1. GaCdAgTe₃ (Cm, #8), 57% unlike-species pairs, Cm ordering: HSE06 configurational energy relative to the ordered Cm structure containing 71% unlike pairs 2.822 meV/atom
2. MgAgAlSe3 (Cm), Cm order with 57% unlike pairs: BEEF-vdW (remark: doubtful: it includes the strain energy of another functional's geometry) configurational energy relative to the ordered Cm structure containing 71% unlike pairs 65.29 meV/atom